crystal; case; theory; remark; length of the Rh–H bond [Å]; minimum Rh–Rh bond length [Å]; d_max(Rh–Rh) [Å]; substrate–adsorbate bond distance d(Rh–C) [Å]
bare Rh(111) surface; "surface Rh atom (bonded to H and 9 Rh, and to C of the adsorbate; 0.1 Å above the adsorbate-free surface's top heavy atom) beside the adsorbed product of the step AlMe3 → AlMe2* + Me*, θ = 1.01 nm⁻²"; r2SCAN+rVV10; the product may have lower forms; 1.85; 2.63; 2.74; 2.35